First-principles data

We ran optB88-vdW//r²SCAN+rVV10 on an inhibitor layer of isopropanol (bound by iPrOH + OH* → C3H7O* + H2O) on amorphous Al2O3 with 7.2 OH per nm² (1.11 nm² cell) (remark: r2SCAN+rVV10 missed its lab check on layers' densities and losses; one patch of a glass that a learned potential made; the slab has a lower form) and found that its saturated surface coverage, with filling stopped when sites run out or the energy gain per further molecule is more than 0.6 eV below that of the first is 3.6 molecules per nm².
We ran ωB97M-V//r²SCAN+rVV10 on an inhibitor layer of trimethoxy(phenyl)silane (bound by SiPh(OMe)3 + H* → SiC8H11O2* + CH4O) on amorphous SiO2 with 4.1 OH per 100 Å² of surface (1.45 nm² cell) (remark: r2SCAN+rVV10 missed its lab check on layers' densities and losses; one patch of a glass that a learned potential made; the slab has a lower form; this layer may not form) and found that its saturated surface coverage, with filling stopped when sites run out or the energy gain per further molecule is more than 0.5 eV below that of the first is 2.1 molecules per nm².
We ran r²SCAN+rVV10 on an inhibitor layer of (diethylamino)trimethylsilane (bound by SiMe3(NEt2) + H* → SiC3H9* + C4H11N) on amorphous HfO2 with 6.7 OH per 100 Å² of surface (1.19 nm² cell) (remark: this method missed its lab check on layers' densities and losses; one patch of a glass that a learned potential made) and found that its saturated surface coverage, with filling stopped when sites run out or the energy gain per further molecule is more than 0.5 eV below that of the first is 2.5 molecules per nm².
When an inhibitor layer of acetylacetone (enol) (bound by Hacac → C5H7O2* + ½ H2) on clean (100)-oriented TiN surface (1.78 nm² cell) is calculated with rev-vdW-DF2//r²SCAN+rVV10 (remark: r2SCAN+rVV10 missed its lab check on layers' densities and losses; its electronic state is in doubt), the saturated surface coverage, with filling stopped when sites run out or the energy gain per further molecule is more than 1.5 eV below that of the first is 3.4 molecules per nm².
We ran r²SCAN+rVV10 on an inhibitor layer of hexafluoroacetylacetone (enol) (bound by Hhfac → C5HO2F6* + ½ H2) on bare Cu(111) (1.48 nm² cell) (remark: this method missed its lab check on layers' densities and losses) and found that its saturated surface coverage, with filling stopped when sites run out or the energy gain per further molecule is more than 0.5 eV below that of the first is 2.7 molecules per nm².
We ran optB88-vdW//r²SCAN+rVV10 on an inhibitor layer of acetylacetone (enol) (bound by Hacac + NH2* → C5H7O2* + NH3) on amorphous Si3N4, surface groups: 4.3 NH2/nm² + 4.3 NH/nm² (1.16 nm² cell) (remark: r2SCAN+rVV10 missed its lab check on layers' densities and losses; one patch of a glass that a learned potential made; the slab has a lower form; this layer may not form) and found that its saturated surface coverage, with filling stopped when sites run out or the energy gain per further molecule is more than 0.5 eV below that of the first is 3.4 molecules per nm².
We ran optB88-vdW//r²SCAN+rVV10 on an inhibitor layer of 3-hexyne (bound by hexyne → C6H9* + ½ H2) on bare Mo(110) (1.54 nm² cell) (remark: r2SCAN+rVV10 missed its lab check on layers' densities and losses) and found that its saturated surface coverage, with filling stopped when sites run out or the energy gain per further molecule is more than 2.0 eV below that of the first is 3.3 molecules per nm².
When an inhibitor layer of (dimethylamino)dimethyl(octyl)silane (bound by SiMe2(nOct)(NMe2) → SiC11H26N* + CH3*) on bare W(110) (1.48 nm² cell) is calculated with RPBE//r²SCAN+rVV10 (remark: r2SCAN+rVV10 missed its lab check on layers' densities and losses; this form may be reached only by further steps), the saturated surface coverage, with filling stopped when sites run out or the energy gain per further molecule is more than 1.6 eV below that of the first is 1.3 molecules per nm².